Computed values

Ge(110), with one H on each top Ge atom, etch step (*Ge)(*GeH)2GeF + HF(g) + HF(g) → (*Ge)(*GeH)GeF2 + *GeH2 + HF(g) (HF breaking the Ge-Ge chain bond, with a second HF as the proton's relay), 1.36 nm² cell; r²SCAN+rVV10; Ge-F distance at the transition state (a bond that the reaction forms): 2.31 Å; F-H distance at the transition state (a bond that the reaction forms): 1.18 Å; Ge-H distance at the transition state (a bond that the reaction forms): 1.73 Å; F-H distance at the transition state (a bond that the reaction breaks, shorter of two): 1.11 Å; F-H distance at the transition state (a bond that the reaction breaks, longer of two): 1.51 Å; Ge-Ge distance at the transition state (a bond that the reaction breaks): 2.84 Å
(2×1)-reconstructed Si(100) carrying one H on every dimer atom, etch step (*Si)2(*SiH)GeF + HF(g) → (*Si)(*SiH)GeF2 + *SiH (HF breaking the Ge-Si back bond; Ge in place of the reacting Si atom), 1.18 nm² surface cell; r²SCAN+rVV10; Ge-F distance at the transition state (a bond that the reaction forms): 2.02 Å; Si-H distance at the transition state (a bond that the reaction forms): 1.84 Å; F-H distance at the transition state (a bond that the reaction breaks): 1.13 Å; Ge-Si distance at the transition state (a bond that the reaction breaks): 2.91 Å; lower bound on the transition state's imaginary frequency: 724 cm-1